Relaxed structures from a DFT study of Y on Al's site at the threading edge (a-type) dislocation in AlN (P63mc)

They can include metastable forms and reference structures, such as a clean host or a free molecule. Learned potentials proposed many of the starting structures, and made any amorphous part.

The defect in the perfect supercell (Al335N336Y, charge +2, net moment 1.9 μB), relaxed in r2SCAN:
672
Lattice="17.088 -18.8346 0 20.1949 18.8346 0 0 0 9.9566" pbc="T T T"
Al 1.615 -1.013 0.006
Al 3.236 1.797 0.007
N 15.536 -14.344 1.893
N 18.637 -14.345 1.895
N 21.751 -14.349 1.883
N 10.869 -11.657 1.882
N 13.973 -11.65 1.886
N 17.087 -11.651 1.883
N 20.2 -11.652 1.888
N 23.304 -11.657 1.884
N 9.318 -8.968 1.882
N 12.423 -8.963 1.883
N 15.532 -8.963 1.883
N 18.643 -8.963 1.884
N 21.752 -8.963 1.884
N 24.857 -8.967 1.883
N 7.768 -6.28 1.882
N 10.873 -6.276 1.883
N 13.98 -6.274 1.883
N 17.088 -6.274 1.883
N 20.196 -6.274 1.883
N 23.303 -6.275 1.883
N 26.408 -6.278 1.883
N 29.514 -6.28 1.883
N 6.217 -3.592 1.883
N 9.323 -3.587 1.882
N 12.429 -3.585 1.883
N 15.535 -3.585 1.883
N 18.642 -3.585 1.883
N 21.748 -3.585 1.883
N 24.854 -3.586 1.883
N 27.96 -3.588 1.883
N 31.066 -3.591 1.883
N 1.562 -0.898 1.896
N 4.669 -0.902 1.882
N 7.773 -0.897 1.883
N 10.878 -0.895 1.883
N 13.983 -0.895 1.883
N 17.089 -0.895 1.883
N 20.194 -0.895 1.883
N 23.3 -0.896 1.883
N 26.405 -0.896 1.882
N 29.51 -0.897 1.882
N 32.616 -0.9 1.882
N 35.723 -0.896 1.894
N 3.111 1.787 1.896
N 6.226 1.796 1.887
N 9.328 1.796 1.884
N 12.432 1.796 1.883
N 15.536 1.795 1.883
N 18.641 1.795 1.883
N 21.746 1.795 1.883
N 24.851 1.795 1.882
N 27.954 1.795 1.883
N 31.057 1.796 1.885
N 34.172 1.789 1.893
N 7.771 4.487 1.884
N 10.877 4.486 1.883
N 13.982 4.485 1.883
N 17.088 4.485 1.883
N 20.194 4.484 1.883
N 23.299 4.484 1.883
N 26.405 4.485 1.882
N 29.51 4.486 1.882
N 32.618 4.487 1.881
N 9.322 7.176 1.883
N 12.428 7.175 1.883
N 15.534 7.174 1.883
N 18.641 7.174 1.883
N 21.747 7.174 1.882
N 24.853 7.174 1.882
N 27.959 7.175 1.882
N 10.874 9.865 1.883
N 13.98 9.863 1.883
N 17.087 9.863 1.883
N 20.194 9.863 1.883
N 23.3 9.863 1.882
N 26.408 9.863 1.882
N 24.857 12.549 1.883
N 15.532 12.551 1.883
N 18.641 12.553 1.883
N 21.748 12.552 1.883
N 17.084 15.238 1.887
N 20.195 15.244 1.882
N 23.306 15.235 1.886
N 17.095 -17.044 2.072
Al 13.973 -15.243 2.47
Al 17.085 -15.226 2.535
Al 20.2 -15.237 2.476
Al 12.421 -12.551 2.473
Al 15.529 -12.537 2.474
Al 18.643 -12.537 2.477
Al 21.753 -12.55 2.476
Al 10.871 -9.863 2.472
Al 13.977 -9.854 2.474
Al 17.087 -9.854 2.473
Al 20.198 -9.854 2.475
Al 23.304 -9.862 2.473
Al 26.41 -9.865 2.472
Al 9.322 -7.175 2.472
Al 12.426 -7.17 2.472
Al 15.534 -7.169 2.472
Al 18.642 -7.169 2.472
Al 21.75 -7.17 2.473
Al 24.856 -7.174 2.472
Al 27.961 -7.176 2.472
Al 4.67 -4.496 2.475
Al 7.773 -4.489 2.472
Al 10.877 -4.483 2.472
Al 13.982 -4.481 2.472
Al 17.089 -4.481 2.472
Al 20.195 -4.481 2.472
Al 23.302 -4.482 2.472
Al 26.407 -4.485 2.471
Al 29.511 -4.487 2.472
Al 3.126 -1.81 2.478
Al 6.228 -1.801 2.474
Al 9.329 -1.795 2.473
Al 12.431 -1.793 2.472
Al 15.536 -1.792 2.472
Al 18.642 -1.792 2.472
Al 21.748 -1.792 2.471
Al 24.853 -1.793 2.471
Al 27.957 -1.795 2.471
Al 31.06 -1.798 2.472
Al 34.161 -1.804 2.476
Al 4.684 0.888 2.479
Al 7.782 0.895 2.476
Al 10.882 0.897 2.473
Al 13.984 0.898 2.472
Al 17.089 0.898 2.472
Al 20.194 0.898 2.471
Al 23.299 0.898 2.471
Al 26.403 0.897 2.471
Al 29.504 0.896 2.473
Al 32.605 0.892 2.474
Al 35.711 0.889 2.532
Al 6.222 3.592 2.476
Al 9.326 3.59 2.473
Al 12.43 3.589 2.472
Al 15.535 3.588 2.472
Al 18.641 3.588 2.471
Al 21.747 3.588 2.471
Al 24.852 3.588 2.471
Al 27.957 3.588 2.471
Al 31.061 3.59 2.473
Al 7.771 6.282 2.474
Al 10.876 6.279 2.472
Al 13.982 6.278 2.472
Al 17.088 6.278 2.471
Al 20.194 6.278 2.471
Al 23.3 6.278 2.471
Al 26.406 6.278 2.471
Al 29.511 6.28 2.472
Al 12.427 8.968 2.472
Al 15.534 8.967 2.472
Al 18.64 8.967 2.472
Al 21.747 8.966 2.471
Al 24.854 8.967 2.471
Al 27.961 8.968 2.471
Al 13.978 11.656 2.472
Al 17.086 11.655 2.472
Al 20.194 11.654 2.473
Al 23.302 11.654 2.472
Al 26.412 11.654 2.472
Al 15.527 14.342 2.474
Al 18.638 14.342 2.474
Al 21.748 14.341 2.475
Al 20.188 17.032 2.474
Al 1.573 0.885 2.551
N 13.974 -15.243 4.368
N 17.087 -15.231 4.437
N 20.201 -15.242 4.371
N 12.424 -12.553 4.372
N 21.751 -12.554 4.375
N 15.531 -12.543 4.371
N 18.644 -12.544 4.374
N 10.873 -9.864 4.371
N 13.978 -9.857 4.372
N 17.088 -9.859 4.373
N 20.197 -9.857 4.373
N 23.302 -9.863 4.373
N 26.408 -9.865 4.372
N 9.322 -7.175 4.371
N 12.427 -7.17 4.372
N 15.535 -7.17 4.372
N 18.642 -7.17 4.372
N 21.749 -7.17 4.372
N 24.854 -7.174 4.372
N 27.96 -7.176 4.372
N 4.668 -4.492 4.372
N 7.772 -4.487 4.371
N 10.877 -4.483 4.371
N 13.983 -4.482 4.372
N 17.089 -4.481 4.372
N 20.195 -4.481 4.372
N 23.301 -4.482 4.372
N 26.406 -4.485 4.372
N 29.512 -4.486 4.372
N 3.12 -1.806 4.372
N 6.222 -1.798 4.373
N 9.326 -1.795 4.372
N 12.431 -1.793 4.372
N 15.536 -1.792 4.372
N 18.642 -1.792 4.372
N 21.747 -1.792 4.372
N 24.852 -1.793 4.372
N 27.957 -1.795 4.371
N 31.063 -1.796 4.373
N 34.167 -1.802 4.373
N 1.572 0.886 4.448
N 4.677 0.892 4.373
N 7.778 0.895 4.373
N 10.88 0.897 4.372
N 13.984 0.898 4.372
N 17.089 0.898 4.372
N 20.194 0.898 4.372
N 23.299 0.897 4.372
N 26.403 0.897 4.371
N 29.506 0.895 4.371
N 32.609 0.893 4.37
N 35.716 0.89 4.434
N 6.218 3.589 4.375
N 9.324 3.588 4.373
N 12.429 3.588 4.372
N 15.535 3.588 4.372
N 18.641 3.588 4.372
N 21.747 3.588 4.372
N 24.852 3.588 4.371
N 27.958 3.588 4.371
N 31.064 3.589 4.372
N 7.769 6.28 4.373
N 10.875 6.278 4.372
N 13.981 6.278 4.372
N 17.087 6.278 4.372
N 20.194 6.278 4.372
N 23.3 6.278 4.372
N 26.406 6.278 4.371
N 29.513 6.279 4.371
N 12.426 8.968 4.372
N 15.533 8.968 4.372
N 18.64 8.967 4.372
N 21.747 8.967 4.372
N 24.855 8.967 4.371
N 27.962 8.968 4.371
N 13.978 11.657 4.372
N 17.086 11.657 4.372
N 20.194 11.657 4.372
N 23.302 11.656 4.372
N 26.412 11.656 4.371
N 15.529 14.345 4.372
N 18.64 14.346 4.373
N 21.749 14.345 4.374
N 20.194 17.033 4.37
Al 17.084 -17.039 4.986
Al 15.511 -14.329 4.962
Al 18.659 -14.329 4.966
Al 21.759 -14.343 4.965
Al 10.869 -11.656 4.961
Al 23.307 -11.655 4.963
Al 13.972 -11.647 4.96
Al 17.086 -11.649 4.964
Al 20.201 -11.647 4.962
Al 9.32 -8.968 4.96
Al 12.424 -8.962 4.96
Al 15.533 -8.961 4.961
Al 18.642 -8.961 4.962
Al 21.752 -8.962 4.962
Al 24.857 -8.967 4.961
Al 7.77 -6.281 4.96
Al 10.874 -6.276 4.96
Al 13.981 -6.274 4.961
Al 17.088 -6.274 4.961
Al 20.196 -6.274 4.961
Al 23.303 -6.275 4.961
Al 26.408 -6.278 4.96
Al 29.513 -6.28 4.961
Al 6.221 -3.594 4.961
Al 9.325 -3.589 4.961
Al 12.43 -3.586 4.961
Al 15.536 -3.585 4.961
Al 18.642 -3.585 4.961
Al 21.748 -3.586 4.96
Al 24.854 -3.587 4.96
Al 27.959 -3.589 4.96
Al 31.064 -3.591 4.961
Al 1.561 -0.934 4.958
Al 4.673 -0.905 4.963
Al 7.777 -0.899 4.961
Al 10.88 -0.897 4.961
Al 13.984 -0.896 4.961
Al 17.089 -0.895 4.961
Al 20.195 -0.896 4.96
Al 23.3 -0.896 4.96
Al 26.405 -0.897 4.96
Al 29.509 -0.898 4.961
Al 32.613 -0.9 4.963
Al 35.72 -0.922 4.966
Al 3.142 1.805 4.958
Al 6.233 1.796 4.961
Al 9.331 1.795 4.962
Al 12.432 1.795 4.961
Al 15.536 1.795 4.961
Al 18.641 1.795 4.961
Al 21.747 1.795 4.96
Al 24.851 1.794 4.96
Al 27.954 1.795 4.96
Al 31.055 1.795 4.96
Al 34.147 1.802 4.963
Al 7.774 4.488 4.963
Al 10.878 4.486 4.962
Al 13.982 4.485 4.961
Al 17.088 4.485 4.961
Al 20.194 4.485 4.96
Al 23.3 4.485 4.96
Al 26.405 4.485 4.96
Al 29.509 4.486 4.96
Al 32.612 4.49 4.962
Al 9.323 7.177 4.962
Al 12.428 7.175 4.961
Al 15.534 7.174 4.961
Al 18.641 7.174 4.961
Al 21.747 7.174 4.96
Al 24.854 7.174 4.96
Al 27.96 7.175 4.96
Al 10.874 9.865 4.961
Al 13.98 9.863 4.961
Al 17.087 9.863 4.961
Al 20.194 9.862 4.961
Al 23.301 9.862 4.961
Al 26.409 9.862 4.96
Al 18.639 12.55 4.962
Al 21.748 12.548 4.962
Al 24.859 12.547 4.961
Al 15.531 12.55 4.961
Al 17.081 15.236 4.961
Al 20.193 15.234 4.964
Al 23.309 15.229 4.96
N 1.565 -0.947 6.847
N 3.155 1.808 6.849
N 15.503 -14.325 6.85
N 18.667 -14.328 6.857
N 21.757 -14.345 6.868
N 10.867 -11.655 6.86
N 17.086 -11.653 6.865
N 23.306 -11.655 6.862
N 13.97 -11.646 6.858
N 20.203 -11.647 6.86
N 9.318 -8.968 6.86
N 12.422 -8.961 6.86
N 15.532 -8.963 6.861
N 18.643 -8.963 6.862
N 21.753 -8.962 6.861
N 24.857 -8.967 6.861
N 7.768 -6.281 6.86
N 10.873 -6.275 6.86
N 13.98 -6.274 6.861
N 17.088 -6.274 6.861
N 20.196 -6.274 6.861
N 23.303 -6.275 6.861
N 26.408 -6.278 6.861
N 29.514 -6.28 6.861
N 6.218 -3.593 6.861
N 9.323 -3.587 6.86
N 12.429 -3.585 6.861
N 15.535 -3.585 6.861
N 18.642 -3.585 6.861
N 21.748 -3.585 6.861
N 24.854 -3.586 6.861
N 27.96 -3.588 6.861
N 31.065 -3.591 6.861
N 4.669 -0.902 6.864
N 7.775 -0.897 6.861
N 10.879 -0.896 6.861
N 13.984 -0.895 6.861
N 17.089 -0.895 6.861
N 20.194 -0.895 6.861
N 23.3 -0.896 6.861
N 26.405 -0.896 6.86
N 29.51 -0.897 6.861
N 32.617 -0.898 6.865
N 35.724 -0.93 6.856
N 6.235 1.797 6.859
N 9.332 1.796 6.861
N 12.433 1.796 6.861
N 15.537 1.795 6.861
N 18.641 1.795 6.861
N 21.746 1.795 6.861
N 24.85 1.795 6.86
N 27.952 1.795 6.859
N 31.052 1.796 6.858
N 34.141 1.808 6.851
N 7.774 4.488 6.862
N 10.878 4.486 6.861
N 13.983 4.485 6.861
N 17.088 4.485 6.861
N 20.194 4.484 6.861
N 23.299 4.484 6.861
N 26.404 4.485 6.86
N 29.508 4.487 6.86
N 32.611 4.491 6.864
N 9.323 7.177 6.861
N 12.428 7.175 6.861
N 15.534 7.174 6.861
N 18.64 7.174 6.861
N 21.747 7.173 6.861
N 24.853 7.174 6.86
N 27.958 7.175 6.86
N 10.874 9.866 6.861
N 13.98 9.863 6.861
N 17.087 9.862 6.861
N 20.194 9.862 6.861
N 23.301 9.862 6.861
N 26.408 9.862 6.86
N 15.531 12.549 6.86
N 21.748 12.549 6.861
N 24.858 12.546 6.86
N 18.64 12.55 6.861
N 17.082 15.234 6.86
N 20.195 15.236 6.867
N 23.31 15.227 6.858
N 17.099 -17.045 6.971
Al 1.633 0.849 7.341
Al 17.081 -15.164 7.399
Al 12.419 -12.548 7.449
Al 10.871 -9.861 7.449
Al 13.975 -9.852 7.45
Al 9.322 -7.175 7.449
Al 12.426 -7.169 7.45
Al 24.856 -7.173 7.45
Al 27.961 -7.176 7.45
Al 4.672 -4.5 7.448
Al 7.774 -4.489 7.45
Al 10.877 -4.483 7.45
Al 13.982 -4.481 7.45
Al 17.089 -4.481 7.45
Al 20.195 -4.481 7.45
Al 23.302 -4.482 7.45
Al 26.407 -4.485 7.449
Al 29.511 -4.487 7.45
Al 3.131 -1.825 7.446
Al 6.23 -1.803 7.449
Al 9.33 -1.796 7.45
Al 12.432 -1.793 7.45
Al 15.536 -1.792 7.45
Al 18.642 -1.792 7.45
Al 21.748 -1.792 7.45
Al 24.853 -1.793 7.449
Al 27.956 -1.795 7.449
Al 4.699 0.891 7.445
Al 7.787 0.895 7.449
Al 10.883 0.897 7.45
Al 13.985 0.898 7.45
Al 17.089 0.898 7.45
Al 20.194 0.898 7.45
Al 23.299 0.898 7.449
Al 26.402 0.897 7.449
Al 29.501 0.896 7.449
Al 35.657 0.861 7.406
Al 15.536 3.588 7.45
Al 18.641 3.588 7.45
Al 21.747 3.588 7.449
Al 24.852 3.588 7.449
Al 27.955 3.588 7.449
Al 31.057 3.59 7.449
Al 13.982 6.278 7.45
Al 17.088 6.278 7.45
Al 20.194 6.278 7.449
Al 23.3 6.278 7.449
Al 26.406 6.278 7.449
Al 29.51 6.28 7.449
Al 12.427 8.968 7.45
Al 15.533 8.967 7.45
Al 18.64 8.966 7.45
Al 21.747 8.966 7.449
Al 24.855 8.966 7.449
Al 27.961 8.968 7.449
Al 13.977 11.655 7.45
Al 17.085 11.654 7.45
Al 20.193 11.653 7.45
Al 23.303 11.652 7.45
Al 26.413 11.653 7.449
Al 15.526 14.34 7.45
Al 18.635 14.339 7.45
Al 21.751 14.337 7.45
Al 13.964 -15.238 7.452
Al 20.207 -15.236 7.453
Al 15.52 -12.53 7.454
Al 18.65 -12.529 7.453
Al 21.754 -12.546 7.451
Al 17.087 -9.853 7.451
Al 20.2 -9.852 7.45
Al 23.305 -9.86 7.451
Al 26.41 -9.864 7.45
Al 15.534 -7.168 7.45
Al 18.642 -7.168 7.45
Al 21.75 -7.169 7.45
Al 31.059 -1.799 7.45
Al 34.158 -1.814 7.453
Al 32.594 0.896 7.454
Al 6.226 3.591 7.45
Al 9.328 3.59 7.451
Al 12.431 3.589 7.45
Al 7.772 6.282 7.451
Al 10.876 6.279 7.45
Al 20.191 17.024 7.452
N 1.886 0.702 9.236
N 17.077 -14.988 9.275
N 10.872 -9.862 9.35
N 13.972 -9.843 9.349
N 17.088 -9.845 9.35
N 9.323 -7.176 9.35
N 12.426 -7.166 9.349
N 15.534 -7.165 9.35
N 4.677 -4.505 9.348
N 7.776 -4.49 9.349
N 10.878 -4.483 9.35
N 13.983 -4.48 9.35
N 29.508 -4.489 9.35
N 3.159 -1.853 9.347
N 6.237 -1.806 9.349
N 9.331 -1.796 9.35
N 12.433 -1.793 9.35
N 24.851 -1.793 9.35
N 27.953 -1.796 9.349
N 31.052 -1.802 9.349
N 35.517 0.784 9.28
N 4.736 0.881 9.347
N 7.793 0.893 9.349
N 10.885 0.897 9.35
N 23.297 0.897 9.35
N 26.398 0.896 9.349
N 29.491 0.895 9.349
N 24.851 3.588 9.35
N 27.956 3.588 9.35
N 23.3 6.278 9.35
N 26.406 6.278 9.349
N 29.511 6.28 9.349
N 21.747 8.967 9.35
N 24.855 8.967 9.35
N 27.962 8.967 9.349
N 13.975 11.653 9.35
N 20.193 11.655 9.35
N 26.414 11.652 9.349
N 15.521 14.334 9.35
N 20.186 -15.254 9.364
N 13.981 -15.247 9.36
N 21.751 -12.551 9.352
N 12.421 -12.55 9.351
N 15.507 -12.496 9.353
N 18.662 -12.5 9.352
N 23.303 -9.862 9.351
N 26.409 -9.865 9.351
N 20.202 -9.845 9.35
N 18.643 -7.166 9.35
N 21.751 -7.167 9.35
N 24.854 -7.174 9.35
N 27.959 -7.177 9.35
N 17.089 -4.479 9.35
N 20.195 -4.48 9.35
N 23.301 -4.481 9.35
N 26.405 -4.485 9.35
N 15.537 -1.792 9.35
N 18.642 -1.791 9.35
N 21.747 -1.792 9.35
N 34.14 -1.838 9.352
N 13.985 0.898 9.35
N 17.089 0.898 9.351
N 20.193 0.898 9.35
N 32.561 0.891 9.352
N 6.219 3.59 9.353
N 9.325 3.589 9.351
N 12.43 3.588 9.351
N 15.535 3.588 9.351
N 18.641 3.588 9.35
N 21.746 3.588 9.35
N 31.06 3.59 9.35
N 7.77 6.281 9.351
N 10.875 6.279 9.351
N 13.981 6.278 9.351
N 17.087 6.278 9.35
N 20.194 6.277 9.35
N 12.426 8.967 9.35
N 15.533 8.967 9.35
N 18.64 8.967 9.35
N 17.085 11.655 9.35
N 23.303 11.655 9.35
N 18.638 14.344 9.351
N 21.75 14.343 9.352
N 20.197 17.05 9.362
Y 17.16 -17.069 9.818
Al 15.497 -14.268 9.947
Al 21.762 -14.338 9.942
Al 10.865 -11.654 9.939
Al 23.309 -11.653 9.941
Al 13.957 -11.625 9.944
Al 17.083 -11.631 9.939
Al 20.215 -11.627 9.947
Al 9.319 -8.968 9.939
Al 12.419 -8.955 9.94
Al 15.53 -8.955 9.939
Al 18.644 -8.955 9.94
Al 21.756 -8.956 9.941
Al 24.858 -8.966 9.94
Al 7.771 -6.283 9.939
Al 10.874 -6.274 9.939
Al 13.98 -6.272 9.939
Al 17.088 -6.272 9.939
Al 20.197 -6.272 9.939
Al 23.304 -6.273 9.939
Al 26.408 -6.278 9.939
Al 29.512 -6.282 9.939
Al 6.227 -3.6 9.94
Al 9.327 -3.589 9.939
Al 12.431 -3.586 9.939
Al 15.536 -3.584 9.939
Al 18.642 -3.584 9.939
Al 21.748 -3.585 9.939
Al 24.854 -3.586 9.939
Al 27.958 -3.589 9.939
Al 31.06 -3.595 9.939
Al 4.695 -0.918 9.941
Al 7.785 -0.901 9.941
Al 10.883 -0.897 9.94
Al 13.985 -0.896 9.939
Al 17.089 -0.895 9.939
Al 20.195 -0.895 9.939
Al 23.3 -0.896 9.939
Al 26.403 -0.897 9.938
Al 29.503 -0.899 9.939
Al 32.598 -0.906 9.938
Al 6.267 1.802 9.948
Al 9.341 1.797 9.942
Al 12.435 1.795 9.94
Al 15.537 1.795 9.939
Al 18.642 1.795 9.939
Al 21.746 1.795 9.939
Al 24.849 1.795 9.939
Al 27.946 1.795 9.939
Al 31.031 1.797 9.943
Al 34.095 1.783 9.946
Al 7.777 4.491 9.941
Al 10.879 4.487 9.94
Al 13.983 4.485 9.939
Al 17.088 4.485 9.939
Al 20.194 4.485 9.939
Al 23.299 4.485 9.938
Al 26.404 4.486 9.938
Al 29.506 4.488 9.939
Al 32.606 4.493 9.939
Al 9.324 7.177 9.94
Al 12.428 7.174 9.939
Al 15.534 7.174 9.939
Al 18.641 7.174 9.939
Al 21.747 7.174 9.939
Al 24.853 7.174 9.938
Al 27.958 7.175 9.938
Al 10.874 9.865 9.939
Al 13.979 9.861 9.939
Al 17.087 9.862 9.939
Al 20.194 9.861 9.939
Al 23.301 9.86 9.939
Al 26.41 9.86 9.939
Al 15.528 12.544 9.94
Al 18.64 12.547 9.94
Al 21.747 12.544 9.94
Al 24.862 12.538 9.941
Al 17.07 15.216 9.945
Al 20.191 15.229 9.941
Al 23.321 15.196 9.947
Al 18.665 -14.268 9.953
Al 35.673 -0.952 9.95
